Computed values

r2SCAN+rVV10 predicts that CdIn2Po4 (I-4) has an energy separation ΔE to the next valence band of 0.00 eV.

r²SCAN predicts that NaB3O3(OH)4 (C2/c) has an energy separation ΔE to the next valence band of 0.00 eV.

r2SCAN+rVV10 gives LaCuPCl (R-3m) an energy separation ΔE to the next valence band of 0.00 eV.

r²SCAN predicts that RbLiMg(BH4)4 (Aea2) has an energy separation ΔE to the next valence band of 0.00 eV.

r2SCAN+rVV10 predicts that B6H10 (Cmc2_1) has an energy separation ΔE to the next valence band of 0.01 eV.

r²SCAN gives Rb2CaPbF6 (Fm-3m) an energy separation ΔE to the next valence band of 2.11 eV.

r2SCAN+rVV10 predicts that Sb2SeSI2 (Pm) has an energy separation ΔE to the next valence band of 0.36 eV.

r2SCAN+rVV10 gives AsPSe4 (C2/c) an energy separation ΔE to the next valence band of 0.34 eV.

r²SCAN gives CaMg2OsH8 (P-3m1) an energy separation ΔE to the next valence band of 0.72 eV.

r²SCAN predicts that Ag2Ga2SeS3 (C2) has an energy separation ΔE to the next valence band of 0.16 eV.

r2SCAN+rVV10 predicts that Pb2IBrF2 (P4mm) has an energy separation ΔE to the next valence band of 0.39 eV.

r2SCAN+rVV10 gives K2BaSbH (P4/mmm) an energy separation ΔE to the next valence band of 0.00 eV.

r²SCAN predicts that CsK3Cd2Pb2 (Pm) has an energy separation ΔE to the next valence band of 0.31 eV.

r²SCAN predicts that MgP8N14 (Cmcm) has an energy separation ΔE to the next valence band of 0.00 eV.

r²SCAN predicts that RbDy(SO4)2 (Pnna) has an energy separation ΔE to the next valence band of 0.00 eV.

r²SCAN gives Tm6WO12 (R-3) an energy separation ΔE to the next valence band of 0.00 eV.